Simulation summary

formula; symmetry; case; functional; remark; result
Sn₂H₂Cl₄; No. 14; -; PBE0-1/3; -; calculated band gap 5.78 eV
Zn₂CuPdSr₄; No. 187; -; rVV10; -; volume 33.1 Å³/atom
Ta₃Ti₃Si₄; No. 38; -; PBEsol; -; formation energy -0.79 eV/atom
LiCs₂NF₆; No. 225; -; LDA; doubtful; hole mass (harmonic mean over directions) 4.299 m_e
Mn5Ni; P63/mmc; -; MACE-MPA-0 (machine-learned potential); -; bulk modulus 143 GPa
Ni₄PdPtFe₂; No. 123; -; LDA; -; bulk modulus 243 GPa
ordered Ta₀.₅Nb₀.₅Mo; No. 47; -3% (010) biaxial strain, out-of-plane dimension fixed; MACE-MPA-0 (machine-learned potential); -; "energy relative to the unstrained cell 59.07 meV/atom; mean in-plane stress, positive in tension -21.02 GPa"
Mo2SSeTe2; R3m; -; rVV10; -; mean electron effective mass 0.95 m_e
AgBa₂SbO₆; No. 87; +2.4% [001] uniaxial strain, lateral dimensions fixed; PBEsol; doubtful: two programs disagree under PBEsol; hole mass (harmonic mean over directions) 3.370 m_e
Nb₈Si; No. 139; -; r2SCAN; -; volume 17.5 Å³/atom
Cu₂KRbC₄; No. 115; at p = 2 GPa; r2SCAN; -; volume 21.2 Å³/atom
CdAsP; No. 5; -; HSE06; -; density of states within about 0.2 eV of the Fermi level 0.243 states/eV per atom
Ge₂HfSiO₈; No. 47; lattice fixed to that of Ge₂TiSiO₈; r2SCAN; -; "mean distance to the nearest neighbour 1.828 Å; mean distance from the Hf site to its 6 nearest neighbours 1.986 Å"
NbW; No. 65; -; r2SCAN; -; "density of states within about 0.2 eV of the Fermi level 0.668 states/eV per atom; mean Fermi velocity 7.090 10⁵ m/s; energy relative to the Cmme structure -11.77 meV/atom"
Al₂CrNb₃C₂; No. 156; -; r2SCAN; -; volume 13.7 Å³/atom
RhCu₄; No. 87; -; PBEsol; -; formation energy 0.04 eV/atom